rock-salt cadmium sulfide
functional: PBE
remark: doubtful: it includes the strain energy of another functional's geometry
energy difference ΔE with respect to the wurtzite phase: 136.4 meV per atom